Simulation summary

[HSE06@PBE] SnGe3Si4C8 (space group R3m): calculated energy band gap = 2.1 eV
[DFT-PBEsol] FeNiB (space group Ima2), (010) surface, 5.0 Å film: surface energy = 3.2 J m⁻²
[DFT (r2SCAN)] ringwoodite (magnesium orthosilicate), Cu substitutional on Mg, 1-in-16 replacement: net μ_spin per cell = 1 μ_B, max. atomic spin moment ms = 0.654 μ_B
[r2SCAN+D3(BJ)] SnSTe (space group P3m1), sheet, 5 layers: average distance from each atom to its closest neighbor = 2.728 Å, geometric thickness (center to center of the outermost atoms) = 28.41 Å, average layer spacing d_avg = 6.295 Å
[hybrid DFT (HSE06)] rock-salt AgCl (space group Fm-3m), (110) surface, 9.6 Å film: VBM depth below vacuum = 6.4 eV [observed: AgCl (Fm-3m): ionisation energy = 6 eV (photoemission threshold)]
[HSE06@PBE] rubidium aluminate (space group Pna2₁), (100) slab, d_slab = 8.5 Å: calculated min. direct gap = 3.741 eV
[DFT (LDA)] ordered Hf₀.₂₅Ti₀.₇₅N (space group R-3m), W substitutional on Ti (site 2 of 2), 1-in-12 replacement: DOS within ~0.4 eV of EF = 0.395 states/eV per atom
[DFT (LDA)] ordered PtS₀.₅Te₀.₅, neutral S monovacancy in a sheet, 36-site supercell, all Δμ = 0 relative to the elemental phases: defect formation enthalpy ΔHf = 2.1 eV
[PET-MAD-S 1.6 (machine-learned potential)] CIn₂NSc₆ (space group Fm-3m), Cd substitutional on In, 1-in-8 replacement: energy of substitution = 0.8 eV
[HSE06@PBE] ordered BiSbS₁.₅TeSe₀.₅ (space group Cm), sheet, 2L: calculated energy band gap = 0.8 eV
[PET-MAD-S 1.6 (machine-learned potential)] ordered Cs₀.₅Rb₀.₅ (space group P2₁/m), (010) slab, d_slab = 12.6 Å: surface energy = 0.1 J m⁻²
[Stillinger-Weber (force field)] Cd2Zn3S3Se2 (space group R3m): shear modulus (VRH average) = 35.46 GPa, polycrystalline Young's modulus (Hill) = 91.64 GPa, C11 = 121.0 GPa, C12 = 49.65 GPa, C13 = 46.97 GPa, C33 = 132.0 GPa
[DFT-PBEsol] Ga₃Te₄ (space group I4₁/amd), Ge substitutional on Ga (6-fold site), 1-in-12 replacement: DOS within ~0.4 eV of EF = 0.299 states/eV per atom
[DFT (r2SCAN)] FeB-type titanium monosilicide (space group Pnma), neutral Ti antisite on the Si site, supercell of 32 atoms: DOS within ~0.4 eV of EF = 0.502 states/eV per atom
[DFT (r2SCAN)] CNNb₂ (space group Pmm2), neutral Nb monovacancy (next to 4 C and 2 N), 32-site supercell, all Δμ = 0 relative to the elemental phases (remark: doubtful: it includes the strain energy of another functional's geometry): defect formation enthalpy ΔHf = 4.4 eV
[DFT (r2SCAN)] ordered Al₀.₂₅Ga₀.₇₅N (space group P3m1), neutral Al monovacancy, supercell of 32 atoms: net μ_spin per cell = 3 μ_B, max. atomic spin moment ms = 0.601 μ_B
[PBE+D3(BJ)] AgBr₄Sb (space group P2/m), sheet, 3L: VBM depth below vacuum = 6.0 eV
[DFT (LDA)] ferroelectric LiNbO3 (space group R3c), (11-20) surface, 7.8 Å film: electron affinity χ = 4.4 eV [observed: LiNbO3 (R3c): electron affinity = 1.5 eV]
[DFT-PBE] AlGaN₃Y (space group Cm): a = 5.856 Å, unit-cell edge length b = 10.25 Å, cell parameter along the c axis = 5.228 Å, angle β between the conventional lattice vectors a and c = 90.09 °
[PBE0@PBE] wurtzite aluminum phosphide, (10-10) slab, d_slab = 16.7 Å: calculated energy band gap = 3.2 eV [observed: bulk AlP (zincblende, F-43m): band gap = 2.42 eV (300 K, indirect)]
[DFT-PBE] MoTi3S8 (space group Cmmm): DOS within ~0.4 eV of EF = 0.505 states/eV per atom
[DFT-PBEsol] LaAuAl3 (space group I4mm), (100) surface, 6.5 Å film: average distance from each atom to its closest neighbor = 2.695 Å, geometric slab thickness excluding atomic radii = 4.592 Å, minimum interatomic distance = 2.459 Å
[WC] aluminium phosphate (space group I-4), Ge substitutional on P, 1-in-5 replacement: calculated largest Eg near the Fermi energy = 5.616 eV, calculated E_gap (HOMO-LUMO) = 0.000 eV [observed: undoped AlPO4 (phase not stated): optical gap = 8.1 eV]
[DFT-PBE] wurtzite gallium nitride (space group P6₃mc), (10-10) slab, d_slab = 8.4 Å: average distance from each atom to its closest neighbor = 1.895 Å, geometric slab thickness excluding atomic radii = 6.465 Å, minimum interatomic distance = 1.831 Å
[HSE06@PBE] In2Ga2Al3P7 (space group I-4m2): calculated largest Eg near the Fermi energy = 2.243 eV, calculated E_gap (HOMO-LUMO) = 2.243 eV
[DFT-PBEsol] CuFPSn (space group P4/mmm), Ag substitutional on Cu, Ag doping level: 12.5%: DOS within ~0.4 eV of EF = 0.162 states/eV per atom
[HSE06@PBE] tellurium dioxide (space group P4₃2₁2), neutral Te monovacancy, supercell of 24 atoms: calculated largest Eg near the Fermi energy = 2.258 eV, calculated E_gap (HOMO-LUMO) = 2.258 eV [observed: undoped TeO2 (P41212): optical gap = 3.5 eV]
[DFT-PBEsol] β-Ge3N4 (space group P63/m), neutral Ge interstitial, 28-atom cell: greatest distance moved by any host atom = 0.062 Å
[DFT (LDA)] CuNiZn₂ (space group P4/mmm): V/N = 11 Å³ per atom
[LAK] ordered InSe₀.₅S₀.₅ (space group P6₃mc), sheet, 3L: calculated energy band gap = 1.7 eV
[HSE06@PBE] CsI (space group Fm-3m), (001) surface, 11.5 Å film: electron affinity χ = 1.3 eV [observed: CsI (Pm-3m): electron affinity = 0.1 eV]
[DFT-PBE] ordered Si₀.₅Ge₀.₅ (space group P3m1), Bi substitutional on Ge (site 5 of 6), 1-in-18 replacement (remark: doubtful: it includes the strain energy of another functional's geometry): energy of substitution = 1.6 eV